Simulation summary

According to r2SCAN, the 12 non-hydroxyl O atoms (those within 4 Å of the defect) at interstitial H (charge +1; as a hydroxyl; nearest metals Zn at 2.3 Å, Zn at 2.4 Å, In at 2.7 Å, Zn at 2.9 Å and Zn at 3.2 Å) in amorphous InZnO_x (In/Zn = 1/3) (remark: not checked against measurements; a learned potential made the glass; includes a lasting rearrangement of the glass; without the cell's charged background, about 0.2 eV higher per unit of positive charge) has an initial-state ⟨EB(defect) − EB(no defect)⟩ for the O 1s level of the same atoms of 0.04 eV.